a-Si23.5B8.5Ca8.5O42.3N17.3 | DFT (r2SCAN) (remark: a learned potential made the glass) | static dielectric constant 7.60
a-Ti17.7Nb13.4O68.9 | DFT (r2SCAN) (remark: a learned potential made the glass) | static dielectric constant 27.5
a-In34Zn3.6W2O60.5 | DFT (r2SCAN) (remark: a learned potential made the glass) | static dielectric constant 17.0
a-Hf26.7Sr9.9O63.4 | DFT (r2SCAN) (remark: a learned potential made the glass) | static dielectric constant 16.8
a-GeSe (atomic ratio Ge:Se = 45:55) | DFT (r2SCAN) (remark: a learned potential made the glass) | static dielectric constant 18.4
amorphous Ta57Al43 oxide | DFT (r2SCAN) (remark: a learned potential made the glass) | static dielectric constant 12.6
amorphous As36Se57S7 | DFT (r2SCAN) (remark: a learned potential made the glass) | static dielectric constant 10.2
a-Si20.3Na10Zr4.6Ti3.4O61.7 | DFT (r2SCAN) (remark: a learned potential made the glass) | static dielectric constant 7.57
a-GeAsTe (atomic ratio Ge:As:Te = 17:20:63) | DFT (r2SCAN) (remark: a learned potential made the glass) | static dielectric constant 24.8
a-Ti28.6Si3.4Ba2O66 | DFT (r2SCAN) (remark: a learned potential made the glass) | static dielectric constant 24.7
a-(SiO$_2$)$_{0.942}$(La$_2$O$_3$)$_{0.058}$ | DFT (r2SCAN) (remark: a learned potential made the glass) | static dielectric constant 5.55
a-Al28.9Hf12.4O39.9N18.8 | DFT (r2SCAN) (remark: a learned potential made the glass) | static dielectric constant 13.5